Calculated properties

compound  system  method  remark  result
unsupported (111) thin film of fluorite-structured CeO2 (Fm-3m) with 6 cation layers  1×2 cell, bare, doped with 1 Zr for Ce per 102 Å² cell, dopants in the outermost cation layer  r2SCAN on r2SCAN+rVV10 geometries  not checked against measurements  solution energy (taking up monoclinic ZrO2 and giving off fluorite CeO2) 0.732 eV per Zr; doping-induced change in the vacuum level difference (dopant-side surface minus opposite surface) 0.03 eV
I41/amd TiO2 (anatase) as a freestanding (101) slab 6 cation layers thick  2×1 cell, bare, doped with 1 Zr for Ti per 39 Å² cell, dopants in the second cation layer  r2SCAN on r2SCAN+rVV10 geometries  not checked against measurements  solution energy (taking up monoclinic ZrO2 and giving off rutile TiO2) 0.562 eV per Zr; doping-induced change in the vacuum level difference (dopant-side surface minus opposite surface) 0.09 eV